Computed values

FeNi2 in I4/mmm was studied in PBEsol, where its electronic DOS in a window of about ±0.2 eV centered on the Fermi energy equals 0.846 states/eV per atom, its Fermi-surface average of v_F equals 3.562 10⁵ m/s, its spin polarization near the Fermi level equals -57.52 % and its largest on-site spin moment equals 2.660 Bohr magnetons. Within r²SCAN, hexagonal AlInTe3 in P6_3/mmc (remark: doubtful) is found to have an electronic DOS in a window of about ±0.2 eV centered on the Fermi energy of 0.055 states/eV per atom. monoclinic ordered Zr0.25Ti0.75Si0.75Ge0.25 in Pm was studied in WC, where its electronic DOS in a window of about ±0.2 eV centered on the Fermi energy equals 0.312 states/eV per atom. Pd3Ag2CuSn2 in Pmm2 was studied in LDA (VWN), where its electronic DOS in a window of about ±0.2 eV centered on the Fermi energy equals 0.388 states/eV per atom. Li2AgSn in Fm-3m was studied in rVV10, where its electronic DOS in a window of about ±0.2 eV centered on the Fermi energy equals 0.308 states/eV per atom, its Fermi-surface average of v_F equals 10.30 10⁵ m/s, its modulus of rigidity (Hill average) equals 17.20 GPa, its Young's modulus (Voigt–Reuss–Hill average) equals 45.26 GPa, its elastic stiffness coefficient c11 equals 47.55 GPa and its elastic stiffness coefficient c12 equals 37.64 GPa. Within PBE, tetragonal HgCu2Ni in P4/mmm is found to have an electronic DOS in a window of about ±0.2 eV centered on the Fermi energy of 0.321 states/eV per atom and a Fermi-surface average of v_F of 5.159 10⁵ m/s. trigonal In3AsSb2 in P3m1 was studied in PW91 (remark: doubtful), where its electronic DOS in a window of about ±0.2 eV centered on the Fermi energy equals 0.037 states/eV per atom. hexagonal BiCd2 in P6_3/mmc (at 1.5 gigapascals) was studied in PBE (remark: doubtful), where its electronic DOS in a window of about ±0.2 eV centered on the Fermi energy equals 0.485 states/eV per atom.